Simulation summary

We ran CHGNet 0.3.0 (machine-learned potential) on ordered Sr0.5Ba0.5HfO3 in P4/mmm, #123 (biaxial ε_∥ = -0.8%, (110) plane) and found that its lowest ω_opt(Γ) (< 0 if imaginary) is 52.09 1/cm.
When ordered Sn0.75Si0.25C in P-43m, #215 (biaxial ε_∥ = -2.4%, (001) plane) is calculated with optB86b-vdW, the computed minimum vertical band gap is 1.662 eV.
When ordered Sn0.1Si0.4Ge0.5 in R3m, #160 (biaxial ε_∥ = -2.25%, (0001) plane) is calculated with SCAN, the density of states within about 0.2 eV of the Fermi energy is 0.085 states/eV per atom.
When AlLa2O6Ru in I4/m, #87 (+1.2% strain applied along the [001] axis) is calculated with DFT-PBE, the lattice constant a is 5.465 Å, the lattice constant c is 7.976 Å, the mass per unit volume is 6.995 g/cm^3, the average nearest-neighbor distance ⟨d_NN⟩ is 2.043 Å, the smallest first-neighbour distance of lanthanum is 2.503 Å and the maximum first-shell bond length around lanthanum is 2.733 Å.
We ran PET-OMat-S (machine-learned potential) on CNNbV in Pmm2, #25 and found that its volume per atom is 10 Å3/atom.
We ran DFT-PBEsol on AsO6Pb2Ta in Amm2, #38 and found that its volume per atom is 15 Å3/atom.
When TaNbS5 in Amm2 is calculated with RPBE+SOC, the density of states within about 0.2 eV of the Fermi energy is 0.559 states/eV per atom.
In experiments on unstrained Re (hcp, P63/mmc), a = 2.761, c = 4.458 Å (X-ray diffraction) and the density is 21 g/cm³ (293 K). When hexagonal close-packed rhenium (biaxial ε_∥ = +1%, (11-20) plane) is calculated with DFT-PBE, the lattice constant a is 2.790 Å, the lattice constant c is 4.526 Å, the mass per unit volume is 20.45 g/cm^3, the average nearest-neighbor distance ⟨d_NN⟩ is 2.753 Å, the smallest first-neighbour distance of rhenium is 2.753 Å and the maximum first-shell bond length around rhenium is 2.790 Å.